Calculations on N on C's site in 4H-SiC in P63mc (4H polytype, hexagonal (h) C site, charge +1) with HSE06 hybrid DFT yield an on-site force constant of N (in any direction) of 19.3 eV/Å².
Calculations on a N atom occupying a P lattice site (N_P) in zinc blende indium monophosphide in F-43m (neutral) with r2SCAN meta-GGA yield an on-site force constant of N (in any direction) of 10.6 eV/Å².